At the DFT-r2SCAN level, N on O's site in wurtzite ZnO (P63mc) (charge -1) shows an on-site IFC of N (softest axis) of 18.2 eV/Å², an intermediate principal value of the onsite force-constant tensor Φii of the nitrogen atom of 19.2 eV/Å² and a maximum principal value of the onsite force-constant tensor Φii of the nitrogen atom of 19.2 eV/Å².
At the DFT-HSE06 level, N on C's site in 3C-SiC (F-43m) (charge +1) shows a diagonal element of the isotropic on-site force-constant matrix of N of 19.4 eV/Å².